Simulation summary

| compound | space group | case | functional | theoretical band gap [eV] |
|---|---|---|---|---|
| MgCoO3 | R-3 | (10-11) surface, 8.1 Å film | r²SCAN | 0.49 |
| Sc2Zn | Pnma | (100) facet, 12.3 Å thick film | HSE | 0.00 |